Calculated properties

Compound  Symmetry  Case  Functional  Remark  Result
clean Ta(110) single-crystal surface  -  ordered monolayer of the carboxylic acid C12H25NO2 (R-COOH → RCOO* + ½ H2, R = 11-aminoundecyl)  BEEF-vdW on rev-vdW-DF2 geometries  this kind of calculation missed its lab check; at one density or more, a carboxylate has bent over, and binds through its carbon too  SAM packing density with the lowest energy per adsorbate (3.72 vs 4.35 vs 5.21) 3.72 molecules/nm²
ZrBr₄* + H* → ZrBr₃* + HBr* at the Si-terminated (021) facet of ZrSi₂, Miller indices referred to axes c < a < b  -  -  RPBE//rev-vdW-DF2  this method puts whole depositions too far uphill  reaction energy with each species adsorbed separately 1.15 eV
H₂PO₄⁻ binding to [Ce(H₂PO₄)(H₂O)₈]³⁺ in water (giving [Ce(H₂PO₄)₂(H₂O)₇]²⁺ + H₂O)  -  ligand, in any protonation state: phosphate  ωB97M-V/C-PCM//B3LYP-D4 with no outer waters  the same calculation in ωB97M-V/SMD missed its lab check  log10 of the complex formation constant at 25 °C 20.1
atomic I adsorbed on Ni-terminated δ-Ni2Si(100) (axes b < a < c) precovered with 5.7 I per nm²  -  in-plane cell area 1.05 nm²  optB88-vdW//rev-vdW-DF2  the same calculation in rev-vdW-DF2 missed its lab check on clean surfaces  energy of adsorption (negative = exothermic) -2.13 eV; shift in adsorption energy vs. the clean surface (positive if weaker) 0.94 eV
indium(III) phosphide  F4̄3m, #216  ordered substitutional alloy with Mg occupying 1/8 of the In sites, electrically neutral F4̄3m cell of In₇MgP₈, shear loading along [112̄] on (111), fully relaxed apart from the imposed shear  DFT-r2SCAN  -  bond distance r_In–P (bond with the largest elongation, shear strain 17.5%) 2.595 Å; bond distance r_In–P (bond with the largest elongation, shear strain 21%) 2.603 Å; bond distance r_In–P (bond with the largest elongation, shear strain 24.5%) 2.611 Å; bond distance r_In–P (bond with the largest elongation, shear strain 28%) 2.622 Å; bond distance r_In–P (bond with the largest elongation, shear strain 31.5%) 2.634 Å; bond distance r_In–P (bond with the largest elongation, shear strain 35%) 2.648 Å
Al(CH₃)₃* ⟶ Al(CH₃)₂* + CH₃* on Al/Rh-terminated RhAl(110) with a CH₂CHCH₂ areal density of 3.0 per nm²  -  in-plane cell area 1.01 nm²  r²SCAN+rVV10//rev-vdW-DF2  this method puts whole depositions too far uphill  reaction energy with each species adsorbed separately -0.43 eV
tetragonal copper dialuminide  I4/mcm, #140  Cd substituting for Al (Cd_Al)  optB86b-vdW on r²SCAN geometries  not checked against measurements  defect formation energy of dissolved Cd, chemical potentials fixed by bulk Cd and bulk Al 0.70 eV
BHF₂* dissociation to BF₂* + H* at the (100) surface of rhodium  -  -  harmonic transition-state theory on optB88-vdW//rev-vdW-DF2  the same calculation in rev-vdW-DF2 missed its lab check on barriers; no saddle was found on the path  log10 of the forward rate constant in s⁻¹ at 200 °C 13.0; log10 of the forward rate constant in s⁻¹ at 300 °C 13.1; log10 of the forward rate constant in s⁻¹ at 400 °C 13.1; lg(k_rev/s⁻¹) at 300 °C, site-normalised, unit coverages 4.6; common logarithm of the reaction probability per molecule striking the surface from the gas at 300 °C -0.5
Al₂O₃ on InGaZnO₄ (both amorphous)  -  Ga atom (bonded to 4 O at 1.82 to 1.87 Å; 1.8 Å from the defect's centre; 2.5 Å into the amorphous InGaZnO4 from the interface) at an O vacancy (charge +2; 3.9 Å into the amorphous InGaZnO4 from the interface) in a stack  r²SCAN ΔSCF on HSE06 geometries  atoms' shifts narrowly missed their lab check; one small model of the interface; includes a wider rearrangement of the stack; an unsure alignment  Ga 2p core-level shift with respect to the mean binding energy in the interior of a-InGaZnO₄ without the defect -0.08 eV
zinc-blende Si₀.₅Ge₀.₅  -  Cd substituting for Si (Cd_Si), an ordered alloy, charge -1, spin 1/2, about Cs symmetry, nucleus: Ge with 3 Si at 2.37 to 2.38 Å and 1 Cd at 2.63 Å, with the most spin  PBEsol on HSE06 geometries  sensitive to the k-mesh  net unpaired spin inside the atomic Voronoi polyhedron 0.189 electrons
elementary step chd* → cyclo[CH₂CHCHCHCHCH]* + H* on Ir(111) with coadsorbed Cl at 6.8 per nm²  -  1.03 nm² cell, chd: 1,3-cyclohexadiene  harmonic transition-state theory on r²SCAN+rVV10//rev-vdW-DF2  the same calculation in rev-vdW-DF2 missed its lab check on clean surfaces' barriers; the barrier may be too high, as the path starts above the reactants' lowest state; the layer rearranges into a higher form than its reference, and a lower one may exist; may be too fast, as any rise to the separated fragments isn't counted  log10 of the forward rate constant in s⁻¹ at 200 °C 8.1; log10 of the forward rate constant in s⁻¹ at 300 °C 9.0; log10 of the forward rate constant in s⁻¹ at 400 °C 9.6
the reactant complex of the gas-phase ligand exchange InH2Cl + AlH3 → InH3 + AlH2Cl  -  singlet  ωB97X-D3(BJ)  -  distance between the Al and Cl atoms that become bonded in the reaction 4.14 Å; Al-Cl Mayer bond order (bond formed by the reaction) 0.00
amorphous In-Ga-O with In:Ga = 1:2  -  O atom (bonded to 1 In and 2 Ga at 1.80 to 2.21 Å), defect-free, melt-quenched sample 6  HSE06 on r²SCAN geometries  such values missed their lab check; a learned potential made the glass; the sign means little, as η is near 1  electric quadrupole coupling constant C_Q of the O-17 nucleus -5.11 MHz
NH₃ adlayer on the Al-terminated Ni₂Al₃ (101̄1) facet  -  in-plane cell area 1.21 nm²  harmonic free energies on rev-vdW-DF2  not checked against measurements; rough, and ignores reactions  θeq at 200 °C and 10 Pa NH₃ 0.0 per nm²; θeq at 300 °C and 10 Pa NH₃ 0.0 per nm²; θeq at 400 °C and 10 Pa NH₃ 0.0 per nm²
amorphous In-Ga-Zn oxide (In:Ga:Zn = 2:1:3)  -  Zn atom (bonded to 4 O; 2.68 Å from the defect) at interstitial H (charge -1; as H on metal; nearest metals Zn at 1.7 Å, Zn at 1.7 Å, Zn at 2.5 Å, Zn at 2.7 Å and In at 3.0 Å)  LAK on r²SCAN geometries  such values missed their lab check; a learned potential made the glass; usually not the lowest form at this charge; includes a lasting rearrangement of the glass  ⁶⁷Zn quadrupolar coupling constant C_Q 16.1 MHz
reaction 1/2 [RuCl2(CO)3]2(g) + 5/3 Al(C2H5)3(g) → RuAl(s) + 2/3 AlCl3(g) + 5 C2H4(g) + 3 CO(g) + 5/2 H2(g)  -  -  CCSD(T) with measured sublimation enthalpies and rev-vdW-DF2's formation energy of the solid  -  ΔHr at 298 K 2.54 eV
monoclinic HfO2  P21/c  interstitial Ni, net spin 1 μB at charge +1 and 0 μB at charge 0  DD-r²SCAN  a lower electronic state was found; one vibration describes it poorly; the host also self-traps holes; such values missed their lab check  photoluminescence linewidth at 0 K for recombination of a valence-band hole with the defect in charge state 0 0.38 eV
antimony(III) telluride  -  Te primary knock-on atom (PKA), tetradymite structure, 3-fold coordinated by Sb, 140-atom supercell at 0 K, r2SCAN+rVV10 lattice constants, recoil ~3° from [0001] and 53° from a bond direction, impact parameter 2.3 Å with the Te atom 3.8 Å ahead  r²SCAN molecular dynamics  not checked against measurements  E_stored (relaxed defects, E_PKA = 11.9 eV) 1.10 eV
lone Sb adatom on stepped Pd(111) at the B step (triangular microfacet)  -  -  transition-state theory on PBEsol  the same calculation in r2SCAN+rVV10 missed its lab check on barriers; the program warned about an electronic state; the prefactor is assumed, and may be tenfold off; only a scale, as the barrier is under 3 kT  kex,down per path (T = 25 °C) 3e+11 s⁻¹; kex,down per path (T = 100 °C) 4.5e+11 s⁻¹; kex,down per path (T = 250 °C) 7.1e+11 s⁻¹; kex,down per path (T = 400 °C) 9.2e+11 s⁻¹
oxygen vacancy (V_O) close to the interface between amorphous HfO₂ and amorphous InGaZn₄O₇  -  d_int = 0.6 Å (in a-InGaZn₄O₇, from interface #1)  DFT-HSE06  one site in one model; one charge is only metastable; the glass itself may hold the carrier; the defect moves or rebonds away from this site; a lower state of another sort isn't counted; a lower structure may be missing; this method missed its lab check  E(+2/0) − EV, with EV of amorphous InGaZn₄O₇ 3.15 eV
Ru(0001), with a quarter layer of O in hcp hollows (2×2)  -  S atom (bonded to O and 2 Cl) of intact adsorbed SOCl2, coverage 0.99 per nm²  r²SCAN ΔSCF on r²SCAN+rVV10 geometries  at best metastable, as a reacted form is lower  S 2p3/2 binding energy (referenced to the Fermi level, calibrated to one measured line) 165.72 eV
bcc Mo Σ13 (431)[1̄11] symmetric tilt grain boundary containing Hf  -  one impurity atom per 1.01 nm²  DFT-r2SCAN  only its sign was checked against measurements  free-surface minus interface segregation energy per solute atom (Rice-Wang, negative = embrittling), with the most stable site on either fracture surface 0.08 eV; areal change in separation energy caused by the solute, for the most favorable site on either fracture surface 0.01 J m⁻²
4H-SiC  P63mc  Ti on Si's site next to interstitial C, 4H polytype, charge -1, spin 1/2, on the quasi-cubic site of Si, about Cs symmetry, nucleus: Si with 4 C at 1.84 to 1.91 Å, 4.39 Å from the atom with the most spin, mean of 2 alike  PBEsol on HSE06 geometries  the isotropic part lacks core polarization  ²⁹Si isotropic hyperfine coupling constant -17.6 MHz; ²⁹Si dipolar hyperfine coupling T (A∥ = a_iso + 2T) -1.10 MHz
hydroxylated wurtzite ZnO(0001), with 5.6 bridging OH per nm²  -  surface Zn atom (bonded to 3 O, and to N of the adsorbate; 1.1 Å below the adsorbate-free surface's top heavy atom) beside the adsorbed product of the step O-In(NMe2)2* + H2O → O-In(NMe2)(OH)* + HNMe2 (earlier: In(NMe2)3 monomer binds at O-H and loses NMe2 as HNMe2), coverage 0.92 per nm²  r²SCAN+rVV10  the slab has an unscreened polarization field; the product may have lower forms  shortest Zn–O bond length 1.97 Å; max. Zn-O bond distance 2.03 Å; zinc–nitrogen bond distance to the adsorbate 2.03 Å